Formula; Symmetry; System; Method; Remark; Result; experiment
zinc-blende SiGe; -; -; GFN1-xTB (tight binding); -; computed direct band gap 1.857 eV; -
Zn4SnS6; Cc; -; MACE-MPA-0 (machine-learned potential); -; "G_VRH 23.12 GPa; Hill Young's modulus EH 58.13 GPa"; -
TiTaRu2; Fm-3m; -; GGA-PBEsol; doubtful; density of states within about 0.2 eV of the Fermi energy 0.829 states/eV per atom; -
SnGe₃O₈; C2/m, monoclinic; -; DFT-LDA; -; "unit-cell parameter a 8.891 Å; b 5.915 Å; c 4.485 Å; volumetric mass density 6.542 g/cm^3; mean nearest-neighbour (NN) spacing 1.895 Å; ∠(a, c) of the conventional cell 90.70 deg"; -
FeAu₂Ni; P4/mmm, tetragonal; -; EAM (force field); -; "G_VRH 39.34 GPa; Hill Young's modulus EH 108.3 GPa; C11 224.5 GPa; C12 108.6 GPa; C13 135.5 GPa; C33 143.8 GPa"; -
InAl₃As₄; R3m, rhombohedral; +1.6% (0001) biaxial strain; SevenNet-l3i5 (machine-learned potential); -; volume 25.7 Å^3/atom; -
MgZnO2; P3m1; -; GGA-PBEsol; -; K0 133 GPa; -
Ca3RuCrO6; C2/c; -; PBE+U; -; ΔEf -2.58 eV/atom; -
GaAlP₂; P3m1, trigonal; -; GGA-PBEsol; -; mh* (harmonic average over directions) 0.319 m_e; -
HfNiGe₂; Pmc2₁, orthorhombic; -; GGA-PBE; -; "density of states within about 0.2 eV of the Fermi energy 0.555 states/eV per atom; G_VRH 38.05 GPa; Hill Young's modulus EH 102.2 GPa"; -
PdCo₃; P-6m2, hexagonal; -; PET-OMat-S (machine-learned potential); -; K0 179 GPa; -
TiGeSi₂O₈; Immm, orthorhombic; -2% (100) biaxial strain; r²SCAN; -; "largest O–ligand distance in the first coordination shell 1.917 Å; εzz (z normal to the (100) plane) 1.347 %"; -
Ga₅AlAs₃Sb₃; R3, rhombohedral; -; r²SCAN; -; computed band gap 0.00 eV; -
HfMoSi; P3m1, trigonal; -; PET-OMAD-S (machine-learned potential); -; K0 147 GPa; -
W₂MoVS₈; Pmm2, orthorhombic; under uniaxial strain of +2% in the [001] direction; DFT-LDA; -; density of states within about 0.4 eV of the Fermi energy 0.241 states/eV per atom; -
ilmenite TiFeO₃; -; -; GGA-PBE; -; "density of states within about 0.2 eV of the Fermi energy 0.433 states/eV per atom; spin polarization around the Fermi energy -100 %; maximum spin magnetic moment on a single atom 3.524 μB"; ordered moment 4 μB (for Fe, approximate, neutron diffraction)
K₆SbBi; P-6m2, hexagonal; -; GGA-PBE; -; volume 45.4 Å^3/atom; -
Si₂As₂O; Cmc2₁, orthorhombic; -; PBEsol+D3; -; computed band gap 1.25 eV; -
GaSb; F-43m; on the lattice of InSb; GGA-PBE; -; "G_VRH 20.39 GPa; Hill Young's modulus EH 42.21 GPa; C11 38.01 GPa; C12 3.69 GPa; C44 22.88 GPa; polycrystalline Poisson's ratio ν (Hill average) 0.035"; "unstrained GaSb (phase not stated): shear modulus 34.2 GPa (isotropic average); unstrained GaSb (sphalerite, F-43m): Young's modulus 76 GPa; unstrained GaSb (zincblende, F-43m): Poisson's ratio 0.31"
Mn₅FeSn₂; Amm2, orthorhombic; +1.2% (010) biaxial strain; PET-OMat-S (machine-learned potential); -; "strain energy Es 2.756 meV atom⁻¹; average in-plane stress (tensile positive) 2.567 GPa"; -
Ge₃Si₅C₄; Pm, monoclinic; +1.6% (100) biaxial strain; r²SCAN; -; volume 13.9 Å^3/atom; -
Y₂GaAlP₄; Cm, monoclinic; -; HSE06@PBE; -; computed direct band gap 1.851 eV; -
InGa3B2P6; P-4m2; -; GGA-PBEsol; -; effective mass of electrons 0.27 m_e; -
BaSrZn₂O₂S₂; Amm2, orthorhombic; -2.25% (001) biaxial strain; GGA-PBEsol; -; "mh* (harmonic average over directions) 0.624 m_e; average in-plane stress (tensile positive) -3.240 GPa"; -